Calculated properties

[HSE06-D3(BJ)//r²SCAN+rVV10 with a CCSD(T) cluster correction] α-cristobalite SiO2(101) with 4.9 single silanols per nm², reaction O-H* + GeCl4 + MeNH2 → O-GeCl3* + MeNH2·HCl (first ligand exchange), 1.63 nm² cell (remark: not checked against measurements): energy of co-adsorbing both molecules before reaction, negative if bound = -1.41 eV, energy of the separated products relative to the separated reactants = -0.47 eV, energy of the adsorbed products relative to the separated reactants, prior to desorption = -1.91 eV, desorption energy of the gaseous byproduct = 1.44 eV